Computed values

r2SCAN + spin-orbit coupling run on ErSeI in Pmmn, hole-type charge carriers finished: max. power factor/τ (Seebeck magnitude ≥ 100 μV/K, T = 300 K) = 9.5 ×10¹⁰ W/(m K² s)
HSE06 + spin-orbit coupling run on MgBa2B2S6 in C2/m, electron transport finished: maximum power factor divided by relaxation time at room temperature = 7.7 ×10¹⁰ W/(m K² s), maximum power factor divided by relaxation time at 600 K = 17 ×10¹⁰ W/(m K² s), maximum power factor divided by relaxation time at 900 K = 27 ×10¹⁰ W/(m K² s)
HSE06 + spin-orbit coupling run on SnScAuTe3 in P21/m, electron transport finished: maximum power factor divided by relaxation time at room temperature = 14 ×10¹⁰ W/(m K² s), maximum power factor divided by relaxation time at 600 K = 35 ×10¹⁰ W/(m K² s), maximum power factor divided by relaxation time at 900 K = 49 ×10¹⁰ W/(m K² s)
r2SCAN + spin-orbit coupling run on potassium tetraoxorhenate(VII) in I41/a, hole-type charge carriers (remark: The holes are so heavy that they may hop rather than move in bands, which the calculation assumes) finished: maximum power factor divided by relaxation time at room temperature = 12 ×10¹⁰ W/(m K² s), maximum power factor divided by relaxation time at 600 K = 14 ×10¹⁰ W/(m K² s), maximum power factor divided by relaxation time at 900 K = 14 ×10¹⁰ W/(m K² s)